{"formula": "bare α-Al2O3(0001)", "case": "surface Al atom (bonded to 3 O, and to C of the adsorbate; 0.3 Å above the adsorbate-free surface's top heavy atom) beside intact adsorbed benzene, coverage 0.73 per nm²", "xc": "PBEsol ΔSCF on r2SCAN+rVV10 geometries", "Al 2p3/2 binding energy shift relative to the substrate peak [eV]": -0.03}
{"formula": "bare RuAl(110)", "case": "Al atom (in CH3AlCl; bonded to C and Cl, and to 2 Ru of the surface) of reacted AlMeCl2 (split into CH3AlCl (on Ru) and Cl (on Al and Ru)), coverage 1.00 per nm²", "xc": "RPBE ΔSCF on r2SCAN+rVV10 geometries", "remark": "not checked against measurements; other products may be lower", "core-level Al 2p3/2 binding-energy shift (relative to Al bonded to C and 2 Cl in gaseous AlMeCl2, after adding the adsorbate-free surface's work function) [eV]": -3.90}
{"formula": "NiAl(110) (clean surface)", "case": "surface Al atom (bonded to 6 Ni and 4 Al, and to W of the adsorbate; 0.1 Å above the adsorbate-free surface's top heavy atom) beside reacted W(CO)6 (split into C5O5W (on Al and Ni) and CO (on Ni)), coverage 1.08 per nm²", "xc": "RPBE ΔSCF on r2SCAN+rVV10 geometries", "remark": "its lab check passed, but had no case like this; other products may be lower", "Al 2p3/2 binding energy shift relative to the substrate peak [eV]": -0.02}
{"formula": "AlN(10-10) (clean surface)", "case": "surface Al atom (bonded to 3 N, and to S of the adsorbate; 0.1 Å below the adsorbate-free surface's top heavy atom) beside intact adsorbed EtSH, coverage 1.08 per nm²", "xc": "r2SCAN ΔSCF on r2SCAN+rVV10 geometries", "remark": "its lab check passed, but had no case like this; at best metastable, as a reacted form is lower", "Al 2p3/2 binding energy shift relative to the substrate peak [eV]": 0.40, "initial-state contribution to the Al 2p3/2 core-level shift relative to the substrate peak [eV]": 0.35, "screening component of the substrate-referenced aluminum 2p3/2 binding-energy shift [eV]": 0.05}
{"formula": "SiO2 (amorphous, 4.1 surface F per nm²)", "case": "Al atom (in CH3AlCl; bonded to C and Cl, and to 2 O of the surface) of reacted AlMe2Cl (split into CH3AlCl (on O) and CH3 (on Si)), coverage 0.69 per nm²", "xc": "PBEsol ΔSCF on r2SCAN+rVV10 geometries", "remark": "not checked against measurements; one small patch, and a learned potential made the glass; the surface is metastable, as it has a lower form; other products may be lower", "ΔBE(Al 2p3/2) vs. Al bonded to 2 C and Cl in AlMe2Cl(g) [eV]": -0.15}